Calculated properties

r2SCAN predicts that the (110) facet of Li3CuGa4Si8O24 (C2, no. 5) has a surface energy of 0.8 J m-2.

r2SCAN predicts that the (203) facet of K3RhHfSb3F24 (Pmm2, no. 25) (remark: perhaps lowered by a distortion) has a surface energy of 0.2 J m-2.

r2SCAN gives the (111) surface of AlW2O6 (P42/mnm) a surface energy of 1.7 J m-2.

r2SCAN gives the (111) surface of Cu2NiSi (F-43m) (no spin) a surface energy of 1.6 J m-2.

r2SCAN predicts that the (110) facet of pyrochlore Eu2Pt2O7 has a surface energy of 1.6 J m-2.

r2SCAN gives the (101) facet of Ac-Al compound AcAl2 (I41/amd, no. 141) a surface energy of 1.1 J m-2.

r2SCAN gives the (010) facet of platinum palladium silicide Pt2PdSi (Cmcm, no. 63) a surface energy of 1.6 J m-2.

r2SCAN predicts that the (20-21) facet of La-Pd compound LaPd5 (P6/mmm, no. 191) has a surface energy of 1.4 J m-2.